formula	space group	case	method	remark	result
diffusion of the Ni vacancy in bulk CsCl-type NiAl	-	-	RPBE	not checked against measurements	migration barrier 2.38 eV
metallic rhodium (Rh)	-	vacancy-mediated silicon diffusion on the rhodium sublattice, path: the lowest for long-range travel	PBEsol	-	migration barrier 1.31 eV
TiN	Fm-3m	Ag migration by the vacancy mechanism, on Ti's site, paired with a vacancy of Ti	PBEsol on r²SCAN geometries	not checked against measurements; activation energies built on it missed their lab check	migration barrier (in all three dimensions) 3.44 eV; top of the highest hop in which the guest moves (above the lowest guest-vacancy pair) 0.56 eV
Ti adatom on Al-terminated L10 TiAl(111)	-	unreconstructed, termination with the lowest surface energy	PBEsol	the same calculation in r2SCAN missed its lab check on pure metals' adatoms; uses lower magnetic states in which it wasn't relaxed; this ideal face wouldn't be stable in equilibrium	migration barrier (along [1-10]) 1.00 eV; migration barrier (across [1-10]) 1.00 eV
diffusion of the Al vacancy along the coincidence interface of CoAl(110) with Si-terminated 3C-SiC(111)	-	domain-matched at 8:11 surface unit cells, 12.4° twist, SiC carrying strains of 3.1% and -3.3%	PBEsol	the same calculation in r2SCAN missed its lab check; an idealized interface; not relaxed in its magnetic state; a lower path may exist; the interface was relaxed in a higher electronic state	migration barrier (along [001]) 2.28 eV; migration barrier (along [1-10]) 2.56 eV; migration barrier in the easiest direction minus the bulk's -0.07 eV; migration barrier in the easiest direction minus the bulk's, plus the segregation energy -1.05 eV
Si adatom on a CuAl2-type Ta2Si(211) surface whose outermost layer is silicon	-	ideal bulk termination	r²SCAN	this method missed its lab check on pure metals' adatoms; another, rearranged cut of this plane is lower; this ideal face wouldn't be stable in equilibrium	migration barrier (along [-111]) 1.35 eV; migration barrier (across [-111]) 2.13 eV
the Al vacancy on fcc Al(210)	-	in a larger cell of 180 sites, ideal cut	r²SCAN	this method missed its lab check on pure metals' adatoms; this ideal face wouldn't be stable in equilibrium	migration barrier (along [001]) 0.62 eV; migration barrier (across [001]) 0.62 eV
zirconium mononitride (ZrN)	Fm-3m	Mo_{i} migration	r²SCAN	not checked against measurements	migration barrier (in all three dimensions) 1.44 eV; solution energy at the highest saddle (against bulk Mo) 11.17 eV